{"formula": "bare Pt(111)", "case": "Pt atom (in C9H15Pt; bonded to 8 C) of the adsorbed product of the step Pt(MeCp)Me3 → C9H15Pt* + H* (Pt(MeCp)Me3 dissociates at a C-H bond of the ring's methyl), coverage 0.94 per nm²", "xc": "RPBE ΔSCF on r2SCAN+rVV10 geometries", "remark": "its lab check passed, but had no case like this; the program warned about the relaxation's electronic state; the product may have lower forms; a charge-transfer final state, so the main line may lie higher; less sure for a transition metal in a compound", "Pt 4f7/2 binding energy (referenced to the Fermi level, calibrated to one measured line) [eV]": 72.84, "Pt 4f7/2 binding energy shift relative to the substrate peak [eV]": 1.78}